Computed values

| compound | symmetry | case | method | remark | result |
|---|---|---|---|---|---|
| ScAu4 | I4/m | (0 0 1) surface, 6.0 Å thick film | HSE | doubtful | average DOS within approximately ±0.2 eV of the Fermi level 0.328 states/eV per atom |
| Zr2NiGe2 | C2/m | (0 0 1) surface, 8.5 Å thick film | HSE | - | average DOS within approximately ±0.2 eV of the Fermi level 0.687 states/eV per atom |
| Fe2Si | P-3m1 | (11-20) surface, 3.9 Å film | SOGGA | - | average DOS within approximately ±0.2 eV of the Fermi level 0.889 states/eV per atom; spin polarization around the Fermi energy -15.35 %; maximum local spin moment 2.046 μ_B |
| YGa3Al2 | P-3m1 | - | MS0 | - | average DOS within approximately ±0.2 eV of the Fermi level 0.200 states/eV per atom |
| Hf2Ti2Se5Te3 | Pm | free-standing 2D crystal, 3-layer stack | vdW-DF-cx | - | average DOS within approximately ±0.2 eV of the Fermi level 0.318 states/eV per atom |
| YCuPb | P63mc | - | HSE | - | average DOS within approximately ±0.2 eV of the Fermi level 0.114 states/eV per atom |
| MgSc2Pd4Sn | R-3m | (11-20) surface, 9.1 Å film | WC | - | average DOS within approximately ±0.2 eV of the Fermi level 0.498 states/eV per atom |
| Ti4Fe | I4/m | (1 1 0) surface, 15.0 Å thick film | DFT-LDA | - | average DOS within approximately ±0.2 eV of the Fermi level 1.250 states/eV per atom |
| Mg3Ru2PtSn3 | P-62m | (10-10) surface, 19.4 Å thick film | BEEF-vdW | doubtful | average DOS within approximately ±0.2 eV of the Fermi level 0.496 states/eV per atom |
| Ca2AlSi | Amm2 | (0 1 0) surface, 19.9 Å thick film | GGA-PBEsol | - | average DOS within approximately ±0.2 eV of the Fermi level 0.448 states/eV per atom |
| CaMg3Zn | P21/m | (0 0 1) surface, 7.8 Å thick film | r²SCAN | doubtful | average DOS within approximately ±0.2 eV of the Fermi level 0.480 states/eV per atom |
| Fe2CoPt3 | - | (010) film, about 11 Å thick ({110} on the underlying tetragonal axes), with Mn for the outermost Fe | GGA-PBEsol | - | average DOS within approximately ±0.2 eV of the Fermi level 0.942 states/eV per atom; spin polarization around the Fermi energy -50.67 %; maximum local spin moment 4.007 μ_B |
| CrRu3 | P-6m2 | (11-20) surface, 6.7 Å thick film | r2SCAN+rVV10 | doubtful | average DOS within approximately ±0.2 eV of the Fermi level 1.105 states/eV per atom |
| Pd8AgGa2 | C2/m | (1 1 0) surface, 11.4 Å thick film | r2SCAN-L | - | average DOS within approximately ±0.2 eV of the Fermi level 0.480 states/eV per atom |
| LaIrAl2 | R3m | - | r²SCAN | - | average DOS within approximately ±0.2 eV of the Fermi level 0.660 states/eV per atom; average vF 3.978 10⁵ m/s |
| MgLaPdSi2 | I-4m2 | (100) surface, 10.4 Å film | HSE | - | average DOS within approximately ±0.2 eV of the Fermi level 0.302 states/eV per atom |
| Y4ZnAl3 | P4/mmm | - | DFT-LDA | - | average DOS within approximately ±0.2 eV of the Fermi level 0.500 states/eV per atom |
| Nb4O5 | P42/nmc | (0 0 1) surface, 9.6 Å thick film | BLYP | - | average DOS within approximately ±0.2 eV of the Fermi level 0.384 states/eV per atom |
| MoPAs | Cmc21 | (0 1 0) surface, 22.9 Å thick film | DFT-LDA | - | average DOS within approximately ±0.2 eV of the Fermi level 0.277 states/eV per atom |
| ScFe4Si2 | P42/mnm | (001) surface, 9.3 Å film | HISS | - | average DOS within approximately ±0.2 eV of the Fermi level 0.269 states/eV per atom; spin polarization around the Fermi energy 20.67 %; maximum local spin moment 3.111 μ_B |
| HfNi2Cu | I4/mmm | (100) surface, 7.5 Å film | DFT-LDA | - | average DOS within approximately ±0.2 eV of the Fermi level 0.857 states/eV per atom |
| Hf2IrCo2 | P4/mbm | - | PBEsol+SOC | - | average DOS within approximately ±0.2 eV of the Fermi level 0.852 states/eV per atom |
| Y2Cu2Ga | Cmmm | (1 1 0) surface, 7.7 Å thick film | GGA-PBEsol | - | average DOS within approximately ±0.2 eV of the Fermi level 0.740 states/eV per atom |
| Ru3Rh2CoAl6 | Immm | (001) surface, 6.3 Å film | HSE03 | - | average DOS within approximately ±0.2 eV of the Fermi level 0.365 states/eV per atom |
| RuRh5Al6 | Immm | (0 0 1) surface, 6.3 Å thick film | optB88-vdW | doubtful | average DOS within approximately ±0.2 eV of the Fermi level 0.448 states/eV per atom |
| TiPdIn | - | (10-10)-cut slab, film thickness ~8 Å | GGA-PBEsol | doubtful: the average over energy may be far from the value at the Fermi level itself, and can even change the other way | average DOS within approximately ±0.2 eV of the Fermi level 1.205 states/eV per atom |
| MnFeNi2 | Pmmm | (110) surface, 6.0 Å film | GGA-PBEsol | not the ground state | average DOS within approximately ±0.2 eV of the Fermi level 1.184 states/eV per atom; spin polarization around the Fermi energy -22.17 %; maximum local spin moment 3.440 μ_B |
| Ta2NbP | - | (010) film, about 14 Å thick (on the ordered crystal's own axes), with Mo for the outermost Nb | r²SCAN | - | average DOS within approximately ±0.2 eV of the Fermi level 0.578 states/eV per atom |
| Nb8Pt | - | (110)-cut slab, film thickness ~14 Å | r²SCAN | - | average DOS within approximately ±0.2 eV of the Fermi level 0.994 states/eV per atom |
| Ti2In3 | P4/m | - | r²SCAN | - | average DOS within approximately ±0.2 eV of the Fermi level 0.593 states/eV per atom |
| GdCuGe | P63/mmc | - | HSE | - | average DOS within approximately ±0.2 eV of the Fermi level 0.179 states/eV per atom; spin polarization around the Fermi energy 61.56 %; maximum local spin moment 7.106 μ_B |
| Ba3IrO6 | C2/m | (010) surface, 9.0 Å film | GGA-PBEsol | not the ground state; doubtful: the cell isn't fully relaxed | average DOS within approximately ±0.2 eV of the Fermi level 0.313 states/eV per atom; spin polarization around the Fermi energy 87.45 %; maximum local spin moment 0.943 μ_B |